Calculated properties

Q: What does r²SCAN give for an O atom (bonded to 1 In, 1 Ga and 1 Zn; to 1 In, 2 Ga and 1 Zn without the defect; 3.14 Å from the defect) at an O vacancy holding one H (charge +1; as H on metal; the missing O was bonded to 1 In, 1 Ga and 1 Zn; nearest metals Zn at 1.7 Å, Ga at 2.0 Å, In at 2.6 Å, Ga at 3.1 Å and Ga at 3.2 Å) in amorphous In-Ga-Zn-O (In:Ga:Zn = 1:3:2) (remark: such values missed their lab check; a learned potential made the glass)?
A: The nuclear quadrupole coupling constant C_Q of ¹⁷O is -2.80 MHz and the η (EFG) is 0.47.

Task: estimate the r²SCAN+rVV10 result for Au on Mo's site in free-standing monolayer 2H-MoSe2.
Answer: stable charge state at midgap Fermi level 0.00 e

Q: What does optB88-vdW//r²SCAN+rVV10 give for aniline adsorbed on a-InGaZnO<sub>4</sub> slab with 6.9 surface OH per nm² (supercell area of 1.16 nm²) (remark: not checked against measurements; one patch of a glass that a learned potential made; the slab has a lower form)?
A: The ΔE<sub>ads</sub> for the molecularly adsorbed state (negative = stable) is -1.17 eV.

Task: estimate the r²SCAN on HSE06 geometries result for the Ge<sub>Si</sub>-Ge<sub>Si</sub> associate in alpha-quartz silica (charge -1, spin 1/2, about C1 symmetry, nucleus: O with 1 Si at 1.59 Å and 1 Ge at 1.85 Å, 1.85 Å from the atom with the most spin) (remark: this charge is never the stable one).
Answer: ¹⁷O NQCC -4.45 MHz and integrated spin magnetization in the atom's Voronoi volume 0.160 electrons

Task: estimate the ωB97M-V//ωB97X-D3(BJ) result for cleavage of the AlH–NiPr<sub>2</sub> bond in gas-phase AlH(NiPr<sub>2</sub>) (remark: not checked against measurements).
Answer: dissociation energy at 0 K 2.24 eV

Task: estimate the harmonic transition-state theory on RPBE//rev-vdW-DF2 result for the reaction SiClOH* → OH* + SiCl* on Si-terminated hexagonal MoSi2(10-11).
Answer: log10 of the forward rate constant in s⁻¹ at 200 °C 11.1, log10 of the forward rate constant in s⁻¹ at 300 °C 11.5, log10 of the forward rate constant in s⁻¹ at 400 °C 11.7 and log10 k<sub>b</sub> (s⁻¹ per site, unit coverages) at 300 °C 9.1

Q: What does transition-state theory with Eckart tunneling on ωB97M-V//ωB97X-D3(BJ) give for gas-phase NH<sub>3</sub> oxidative addition at (TMM)Ru(CO)<sub>2</sub> forming (TMM)RuH(NH<sub>2</sub>)(CO)<sub>2</sub> (tmm: trimethylenemethane) (remark: this method missed its lab check on rates; may be far slower at low pressure; the pair may be trapped as a complex)?
A: The log₁₀ of the rate coefficient in cm³ molecule⁻¹ s⁻¹ at 100 °C in the high-pressure limit is -27.6, the log₁₀ of the rate coefficient in cm³ molecule⁻¹ s⁻¹ at 200 °C in the high-pressure limit is -24.7, the log₁₀ of the rate coefficient in cm³ molecule⁻¹ s⁻¹ at 300 °C in the high-pressure limit is -22.7 and the log₁₀ of the rate coefficient in cm³ molecule⁻¹ s⁻¹ at 400 °C in the high-pressure limit is -21.2.

Q: What does harmonic transition-state theory on RPBE//rev-vdW-DF2 give for the surface reaction SiF<sub>3</sub>N(CH<sub>3</sub>)<sub>2</sub>_ads → N(CH<sub>3</sub>)<sub>2</sub>_ads + SiF<sub>3</sub>_ads on C54 TiSi<sub>2</sub>(111), Si termination (remark: the barrier may be too low, as DFT didn't follow the whole path; DFT didn't follow the whole path)?
A: The log10 k<sub>b</sub> (s⁻¹ per site, unit coverages) at 300 °C is 4.7 and the base-10 logarithm of the reactive sticking coefficient at 300 °C is -15.6.